Calculated properties

PBE run on rutile TiO2 (remark: doubtful) finished: electron effective mass = 0.81 m0 [experimental value: TiO2 (anatase, I41/amd): electron mass 1 m_e (smallest effective mass, slightly oxygen-deficient)]
PET-MAD-S 1.6 (machine-learned potential) run on ordered CdS0.25Se0.5Te0.25 (Pm), under biaxial strain of +2% in the (001) plane finished: cell volume per atom = 30 Å³ per atom